- zincblende gallium arsenide (F-43m, #216), substitutional Ir on the Ga site, charge 0, spin 1, about Cs symmetry, nucleus: As with 1 Ir at 2.40 Å and 3 Ga at 2.45 to 2.49 Å, 2.4 Å from the atom with the most spin, mean of 2 alike: r2SCAN on HSE06 geometries (remark: the ground state is unsure) ⁷⁵As nuclear quadrupole coupling constant 25.3 MHz, net spin within the atom's Voronoi cell 0.127 electrons